Simulation summary

Mg3TaNb2N6 (space group C2/m) / HSE06 (remark: doubtful: it includes the strain energy of another functional's geometry) / formation energy: -1.10 eV per atom
ZnY2Mg (space group #123) / MACE-MPA-0 (machine-learned potential) / lowest optical phonon at the zone centre (negative if imaginary): 89.71 cm⁻¹
Cs3SO4Cl (space group #215) / r²SCAN / electron effective mass: 0.49 electron masses
SnCd2SiN4 (space group #82), in the unit cell of Zn2SnSiN4 / r²SCAN (remark: without LO-TO splitting) / highest zone-center phonon: 964 cm⁻¹